Computed values

compound, symmetry, case, method, remark, result
ordered Mg0.2Cd0.8S, "I-4, tetragonal", "Va_Mg, at the allowed chemical potentials that minimize its formation energy", r²SCAN+rVV10 with HSE06 band edges, -, formation energy with Fermi level at valence band top (charge +4) 1.13 eV; formation energy with Fermi level at valence band top (charge +2) 1.18 eV; formation energy with Fermi level at valence band top (charge 0) 2.63 eV; formation energy with Fermi level at valence band top (charge -1) 3.50 eV; formation energy with Fermi level at valence band top (charge -2) 4.90 eV
BeSiP2, "I-42d, tetragonal", "O_P, at the allowed chemical potentials that minimize its formation energy", r²SCAN with HSE06 band edges, -, formation energy with Fermi level at valence band top (charge +1) 1.83 eV; formation energy with Fermi level at valence band top (charge 0) 3.26 eV; formation energy with Fermi level at valence band top (charge -1) 4.81 eV; formation energy with Fermi level at valence band top (charge -2) 7.43 eV
cubic GaAs, -, "As_i, at the allowed chemical potentials that minimize its formation energy", r²SCAN with HSE06 band edges, -, formation energy with Fermi level at valence band top (charge -3) 8.10 eV
BiScO3, "R3c, rhombohedral", "Va_O, at the allowed chemical potentials that minimize its formation energy", r²SCAN with HSE06 band edges, further charges may be stable, formation energy with Fermi level at valence band top (charge +2) -2.62 eV; formation energy with Fermi level at valence band top (charge +1) 0.14 eV; formation energy with Fermi level at valence band top (charge 0) 2.62 eV; formation energy with Fermi level at valence band top (charge -1) 6.18 eV; formation energy with Fermi level at valence band top (charge -2) 9.19 eV